DFT results

crystal; symmetry; method; calculated min. direct gap [eV]
monoclinic YBiWO6; C2; HSE06; 3.51